Within hybrid DFT (HSE06), H interstitial near the amorphous Al2O3/amorphous InGaZnO4 interface (depth of 4.5 Å in amorphous InGaZnO4 from interface 1, 1 O neighbor(s) in charge state +1, 1 Ga neighbor(s) in charge state -1, E_F = E_VBM of a-InGaZnO4, referenced to molecular H2) (remark: one site in one model; its depth differs with its charge; not checked against measurements) is found to have a formation energy (charge +1) of -3.25 eV.